Crystal; Space group; Functional; Density [g/cm³]; Mean distance to the nearest neighbour [Å]; Lattice constant a [Å]; Lattice constant c [Å]; Mean distance from the Sn site to its 12 nearest neighbours [Å]
SnTiO3; R-3c; r2SCAN; 5.946; 2.081; 5.547; 13.49; 2.774